First-principles data

hexagonal Y<sub>3</sub>N<sub>2</sub>S (space group No. 194) was studied in r²SCAN, where its ⟨q<sub>Bader</sub>⟩(Y) equals 1.84 e, its ⟨q<sub>Bader</sub>⟩(N) equals -2.03 e and its ⟨q<sub>Bader</sub>⟩(S) equals -1.47 e.

tetragonal Al<sub>4</sub>BaSb<sub>2</sub>O<sub>12</sub> (space group No. 87) was studied in r²SCAN, where its ⟨q<sub>Bader</sub>⟩(Ba) equals 1.69 e, its ⟨q<sub>Bader</sub>⟩(Al) equals 2.59 e, its ⟨q<sub>Bader</sub>⟩(Sb) equals 3.08 e and its ⟨q<sub>Bader</sub>⟩(O) equals -1.52 e.

Within r²SCAN, hexagonal Sn<sub>3</sub>Rh<sub>6</sub>SrSi (space group No. 187) is found to have a ⟨q<sub>Bader</sub>⟩(Sr) of 1.35 e, a ⟨q<sub>Bader</sub>⟩(Rh) of -0.56 e, a ⟨q<sub>Bader</sub>⟩(Sn) of 0.37 e and a ⟨q<sub>Bader</sub>⟩(Si) of 0.92 e.

monoclinic Ga<sub>2</sub>PdY<sub>8</sub> (space group No. 12) was studied in r²SCAN, where its ⟨q<sub>Bader</sub>⟩(Y) equals 0.97 e, its ⟨q<sub>Bader</sub>⟩(Pd) equals -2.80 e and its ⟨q<sub>Bader</sub>⟩(Ga) equals -2.47 e.

orthorhombic AgLa<sub>4</sub>N (space group No. 59) was studied in r²SCAN, where its ⟨q<sub>Bader</sub>⟩(La) equals 0.90 e, its ⟨q<sub>Bader</sub>⟩(Ag) equals -1.81 e and its ⟨q<sub>Bader</sub>⟩(N) equals -1.79 e.

monoclinic ordered PdGa<sub>0.5</sub>Al<sub>0.5</sub> (space group No. 4) was studied in r²SCAN, where its ⟨q<sub>Bader</sub>⟩(Pd) equals -1.16 e, its ⟨q<sub>Bader</sub>⟩(Ga) equals 0.50 e and its ⟨q<sub>Bader</sub>⟩(Al) equals 1.83 e.

monoclinic ordered Na<sub>1.5</sub>Li<sub>0.5</sub>TiO<sub>3</sub> (space group No. 12) was studied in r²SCAN, where its ⟨q<sub>Bader</sub>⟩(Na) equals 0.86 e, its ⟨q<sub>Bader</sub>⟩(Li) equals 0.90 e, its ⟨q<sub>Bader</sub>⟩(Ti) equals 2.31 e and its ⟨q<sub>Bader</sub>⟩(O) equals -1.35 e.

monoclinic Au<sub>4</sub>Ba<sub>3</sub>P<sub>2</sub> (space group No. 12) was studied in r2SCAN+rVV10, where its ⟨q<sub>Bader</sub>⟩(Ba) equals 1.37 e, its ⟨q<sub>Bader</sub>⟩(Au) equals -0.64 e and its ⟨q<sub>Bader</sub>⟩(P) equals -0.78 e.

Within r2SCAN+rVV10, monoclinic Ga<sub>2</sub>Ba<sub>3</sub>Sb<sub>4</sub> (space group No. 15) is found to have a ⟨q<sub>Bader</sub>⟩(Ba) of 1.32 e, a ⟨q<sub>Bader</sub>⟩(Ga) of 0.31 e and a ⟨q<sub>Bader</sub>⟩(Sb) of -1.14 e.

Within r²SCAN, YSc5Au6 (space group Immm) is found to have a ⟨q<sub>Bader</sub>⟩(Y) of 1.73 e, a ⟨q<sub>Bader</sub>⟩(Sc) of 1.65 e and a ⟨q<sub>Bader</sub>⟩(Au) of -1.67 e.

Sr2RuCuN (space group P4/mmm) was studied in r²SCAN, where its ⟨q<sub>Bader</sub>⟩(Sr) equals 1.35 e, its ⟨q<sub>Bader</sub>⟩(Ru) equals -0.33 e, its ⟨q<sub>Bader</sub>⟩(Cu) equals -0.95 e and its ⟨q<sub>Bader</sub>⟩(N) equals -1.42 e.

Within r²SCAN, tetragonal AlRbF<sub>4</sub> (space group No. 140) is found to have a ⟨q<sub>Bader</sub>⟩(Rb) of 0.92 e, a ⟨q<sub>Bader</sub>⟩(Al) of 2.64 e and a ⟨q<sub>Bader</sub>⟩(F) of -0.89 e.